{"formula": "NH3 adsorbed on Mo(110) precovered with 1.1 C6H6 per nm²", "case": "1.75 nm² cell", "xc": "optB88-vdW//rev-vdW-DF2", "remark": "the same calculation in rev-vdW-DF2 missed its lab check on clean surfaces", "E_ads (negative if bound) [eV]": -1.03}
{"formula": "Sn(NMe2)4 adsorbed on α-quartz SiO2(0001) with 9.7 geminal silanols per nm²", "case": "molecularly adsorbed at 0.70 per nm²", "xc": "ωB97M-V//r2SCAN+rVV10", "remark": "the same calculation in r2SCAN+rVV10 missed its lab check; at best metastable, as a reacted form is lower in r2SCAN+rVV10", "adsorption energy E_ads (negative = exothermic) [eV]": -0.93}
{"formula": "RuCl₃ adsorbate on RuAl(100), Al-terminated", "xc": "rev-vdW-DF2", "remark": "this method missed its lab check; a bond is so stretched that an adsorbate may be little more than its pieces; some starts fell apart, so it may be short-lived", "E_ads (negative if bound) [eV]": -5.93, "formation energy, ΔE_form, using solid Ru, HCl gas and H₂ gas as references [eV]": -3.20}
{"formula": "N₂H₄ adsorbed on Si(100)-(2×1) with one OH and one H per dimer, all OH on the same side of the row", "case": "molecularly adsorbed at 0.85 per nm²", "xc": "ωB97M-V//r2SCAN+rVV10", "remark": "not checked against measurements", "adsorption energy E_ads (negative = exothermic) [eV]": -0.75}